Simulation summary

A surface Ti atom (bonded to 5 N, and to O of the adsorbate; 0.2 Å above the adsorbate-free surface's top heavy atom) beside the adsorbed product of the step Ti(OiPr)4 → Ti(OiPr)3* + OiPr* on clean TiN(100) slab (at a coverage of 0.86/nm²) was studied in r²SCAN+rVV10 (remark: not fully relaxed in its magnetic state; the product may have lower forms), where its shortest bond length Ti-N equals 2.07 Å, its longest bond length Ti-N equals 2.27 Å and its bond length Ti-O (to the adsorbate) equals 1.90 Å.